Calculated properties

compound  space group  case  theory  remark  calculated electronic band gap [eV]
NbTiMo4  P3m1  -  BEEF-vdW  -  0.0
CaMg5Se6  C2/m  at 2 GPa  DFT-LDA  -  2.1
Mg5TiAl2  C222  -  DFT (PBEsol)  -  0.0
Ba5Se4Te  Immm  -  MN15  -  3.5
NaAuF4  C2/m  -  HSE06 hybrid DFT  -  4.2
CsCdSb  P6_3/mmc  -  HSE06 hybrid DFT  -  0.6
RbN3 (rubidium azide)  P4/mmm  -  MS0  -  4.3
Rb2SnTeO6  R3  keeping the K2SnTeO6 lattice  DFT (PBEsol)  -  2.7
Au2TiSe3  Imm2  -  mTASK  -  0.8
TeCl3  Cm  at 6 GPa  mTASK  -  3.6
Sn5C3Ge2  I-4m2  -  HISS  -  0.0
Rb2LiAlF6  P-3m1  -  DD-r²SCANH+SOC  -  13.3
ordered SbScSe0.5S1.5Te  Cm  -  PBE0  -  1.8
ordered Cd0.75Zn0.25Pt  I4/mmm  -  SCAN+rVV10  -  0.0
Co4CdInGe4  C2/m  -  SG4  -  0.0
CoBi2O6  P-31m  +2.4% uniaxial deformation along [0001]  HSE06 hybrid DFT  doubtful  1.1